First-principles data

[HSE06 ΔSCF on r2SCAN+rVV10 geometries] bare amorphous InGaZnO4 substrate, surface In atom (bonded to 4 O, and to I of the adsorbate; 1.1 Å below the adsorbate-free surface's top heavy atom) beside intact adsorbed SiH2I2, surface concentration Γ = 0.86 nm⁻² (remark: its lab check passed, but had no case like this; one small patch, and a learned potential made the glass; at best metastable, as a reacted form is lower): indium 3d5/2 core-electron binding energy shift (ΔCEBE) from the same level in the substrate = -0.43 eV
[HSE06 ΔSCF on r2SCAN+rVV10 geometries] hydroxyl-terminated bixbyite In2O3(111) with 3.4 bridging OH groups per square nanometer, surface In atom (bonded to 5 O, and to S of the adsorbate; 1.4 Å below the adsorbate-free surface's top heavy atom; one of 2 alike) beside the adsorbed product of the step OH* + EtSH → SEt* + H2O, surface concentration Γ = 0.56 nm⁻² (remark: its lab check passed, but had no case like this; the product may have lower forms): indium 3d5/2 core-electron binding energy shift (ΔCEBE) from the same level in the substrate = 0.13 eV